Simulation summary

Bi2Sb2STeSe4 in Pm
functional: PBE+D3(BJ)
E_mix (ref. Bi2Sb2STe5 and Bi2Sb2SSe5, both Pm): -5.705 meV/atom